DFT results

GaBPAs [R3m, #160] was studied in GGA-PBEsol, where its electronic DOS in a window of about ±0.2 eV centered on the Fermi energy equals 0.071 states/eV per atom.